DFT results

We ran optB86b-vdW on r2SCAN geometries on Co on Mo's site in Mo3Al (space group Pm-3n) and found that its μ(Co) is 0 μB. We ran optB86b-vdW on r2SCAN geometries on Co_Sc in Al1 Sc1 (space group Pm-3m, #221) and found that its μ(Co) is 0 μB.